First-principles data

PBE+D3(BJ) gives the (110) face of LiPN<sub>2</sub> (I-42d, tetragonal) (slab thickness = 8.1 Å) a valence band maximum below the vacuum level of 6.05 eV.

GGA-PBE predicts that Ga<sub>7</sub>As<sub>2</sub>P<sub>2</sub>Sb<sub>3</sub> (P1, triclinic) (remark: doubtful: the gap is so narrow that the bands may be inverted) has a harmonic mean of the directional hole effective masses of 0.047 m0.

PBE+SOC gives the (100) face of epsilon-HfH<sub>2</sub> (I4/mmm, tetragonal) (slab thickness = 5.2 Å) a WF of 2.77 eV.

optB88-vdW predicts that a neutral tellurium vacancy (V<sub>Te</sub>) (site 1 of 3) in W<sub>3</sub>MoSe<sub>5</sub>Te<sub>3</sub> (P3m1, trigonal) (supercell size: 36 atoms, reference: pure elements) has an E<sub>f</sub> of 1.90 eV.